{"formula": "orthorhombic OsPSb", "sg": "Pmn21, no. 31", "xc": "DFT-PBEsol", "computed band gap [eV]": 0.3}
{"formula": "cubic In2Cu6N", "sg": "Fm-3m, no. 225", "xc": "DFT-HSE06", "bulk modulus [GPa]": 107}